DFT results

[r2SCAN shifted to the HSE06 gap] half-Heusler RhSbZr: static refractive index n(0) = 3.79, electronic contribution to the dielectric constant = 14.4, optical constant n at 589 nm = 4.60, direct-transition absorption onset at α = 1 × 10⁴ cm⁻¹ = 2.49 eV, calculated energy difference ΔE (absorption onset minus band gap) = 0.95 eV, direct-transition absorption onset at α = 10 × 10⁴ cm⁻¹ = 2.53 eV